Simulation summary

Calculations on the (100) facet of GeHoTi (P4/nmm, no. 129) (film thickness 4.0 Å) with PBEsol+DMFT yield a largest lasting moment of a d shell in the paramagnet of 0.636 μB, a largest instantaneous moment of a d shell of 1.738 μB and a mass enhancement of the quasiparticles of 1.430.
With DFT (r2SCAN), we obtain for the (100) facet of Au3Cu2Pd3 (Immm, no. 71) (film thickness 3.9 Å) a mean distance to the nearest neighbour of 2.595 Å, a distance between the film's outermost nuclei of 1.989 Å and a shortest distance between two atoms of 2.515 Å.
Calculations on Mg4La2PdAu (Amm2) with DFT (r2SCAN) yield a lattice constant a of 8.266 Å, a lattice constant b of 4.471 Å and a lattice constant c of 10.51 Å.
Calculations on platinum incorporated on the cobalt sublattice (Pt_Co) in Al4CoRu3 (P4/mmm, no. 123) (substituted fraction x = 1/4) with DFT (r2SCAN) yield a lattice constant a of 2.964 Å, a lattice constant c of 11.83 Å, a mean distance from the doped site to its 8 nearest neighbours of 2.601 Å and a change in volume per atom of 1.327 %.
With DD-r²SCANH, we obtain for a neutral chlorine vacancy (V_Cl) in AgCl6Fr2Sb (Fm-3m, no. 225) (30 atoms per supercell) a calculated widest gap near the Fermi level of 2.174 eV, a calculated gap between filled and empty levels of 2.174 eV, a net spin moment of the cell of 1 μB and a largest spin moment on one atom of 0.400 μB.
Calculations on the (100) facet of PdSn2SrZn (P4/nmm, no. 129) (film thickness 6.8 Å) with DFT (r2SCAN) yield a mean distance to the nearest neighbour of 2.817 Å, a distance between the film's outermost nuclei of 4.888 Å and a shortest distance between two atoms of 2.647 Å.
With DFT (r2SCAN), we obtain for platinum incorporated on the vanadium sublattice (Pt_V) in kagome-staircase Ni3O8V2 (substituted fraction x = 1/4) a net spin moment of the cell of 11 μB and a largest spin moment on one atom of 1.602 μB.
Calculations on Ba8IrSr6 (R-3, no. 148) with PET-OMAD-S (machine-learned potential) (remark: without LO-TO splitting) yield a top optical phonon of 114 cm-1.
Calculations on Ga2N8Sn3Zn3 (P-4, no. 81) with PET-MAD-S 1.6+D3(BJ) (machine-learned potential) yield a bulk modulus of 158 GPa.
Calculations on a neutral tantalum vacancy (V_Ta) (site 2 of 2) in MoTa3 (Immm, no. 71) (36 atoms per supercell) with DFT (r2SCAN) yield a largest shift of a host atom of 0.127 Å.
Calculations on Rb2MgSnTe4 (I-42m) with DFT (LDA) yield a mean electron mass of 0.32 m_e.
With rVV10, we obtain for O4Sn3Zn (Amm2, no. 38) a mean electron mass of 0.64 m_e.
With PET-OMat-S (machine-learned potential), we obtain for a neutral ruthenium vacancy (V_Ru) (next to 3 Mo, 8 Ru and 1 W) in Mo3Ru12W (P-6m2, no. 187) (48-atom supercell, referenced to the pure elements) a defect formation energy of 2.46 eV.
With r²SCAN-L, we obtain for Y2PtAs2 (P63mc) a density of states within about 0.2 eV of the Fermi level of 0.091 states/eV per atom.
With AM05, we obtain for a neutral titanium vacancy (V_Ti) (site 2 of 2) in GeO8Ti3 (Cmmm, no. 65) (24 atoms per supercell) (remark: doubtful: the moment doesn't fit the electron count, so bands are partly filled on this k-mesh) a net spin moment of the cell of 3.512 μB and a largest spin moment on one atom of 0.692 μB.
Calculations on the (10-10) facet of hexagonal Laves phase Be2Re (film thickness 3.8 Å) with PBEsol+SOC yield a work function of 4.77 eV.
Calculations on Pt24HfIn15 (P-6m2) with r²SCAN+D3(BJ)-ATM+SOC yield a density of states within about 0.4 eV of the Fermi level of 0.257 states/eV per atom.
With OFR2, we obtain for a neutral strontium vacancy (V_Sr) in InPd4Sr2Zn3 (P-4m2, no. 115) (30-atom supercell, referenced to the pure elements) (remark: doubtful: it includes the strain energy of another functional's geometry) a defect formation energy of 3.45 eV.
With DFT (r2SCAN), we obtain for Hg3Mg2Te7Zn2 (Cm, no. 8) a calculated widest gap near the Fermi level of 0.881 eV and a calculated gap between filled and empty levels of 0.881 eV.
With optB88-vdW, we obtain for silver incorporated on the rhodium sublattice (Ag_Rh) in Hf2RhRu (Fm-3m, no. 225) (substituted fraction x = 1/8) (remark: doubtful: it includes the strain energy of another functional's geometry) a substitution energy of 2.10 eV.
Calculations on the (110) surface of InGa4Al (C2/m) (11.8 Å film) with DFT (LDA) (remark: doubtful) yield a density of states within about 0.2 eV of the Fermi level of 0.374 states/eV per atom.
Calculations on the (110) surface of GaAl2As3 (Cmc21) (12.0 Å film) with HSEsol (remark: doubtful: it includes the strain energy of another functional's geometry) yield a surface energy of 0.73 J/m2.
Calculations on the (101) facet of Ni8Ru (I4/mmm, no. 139) (film thickness 12.7 Å) with HSEsol (remark: doubtful: the cells may be in different spin or electronic states, so their differences needn't come from the stated change) yield a density of states within about 0.2 eV of the Fermi level of 0.276 states/eV per atom and a spin polarisation near the Fermi level of -9.89 %.
Calculations on chromium incorporated on the platinum sublattice (Cr_Pt) in Cu3Au-type Cu3Pt (substituted fraction x = 1/8) with hybrid DFT (HSE06) yield a substitution energy of 0.98 eV.